{"compound": "Ag3 Ca3 P2 Si1", "space_group": "P-62m, #189", "method": "DFT-r2SCAN", "real part of the dielectric function at 633 nm": 15, "optical dielectric constant (imaginary part, 633 nm)": 3.4}
{"compound": "Cl6 Hf1 Na2", "space_group": "R-3, #148", "method": "r2SCAN+rVV10", "average volume per atom [Å^3/atom]": 25.3}
{"compound": "C20H16N4O4", "space_group": "P-1, #2", "method": "r2SCAN+rVV10", "density of states effective mass for electrons [m_e]": 6.9, "conduction band effective density of states Nc at 300 K [cm^-3]": 4.5e+20, "E_CB2 − E_CB1 [eV]": 0.00, "valence-band hole effective mass [m_e]": 8.6, "effective hole mass for density of states calculations [m_e]": 12, "effective density of states in the valence band at 300 K [cm^-3]": 1.1e+21}
{"compound": "KNaV4O9·2H2O", "space_group": "C2/c, #15", "method": "DFT-HSE06", "calculated minimum direct energy gap [eV]": 3.81}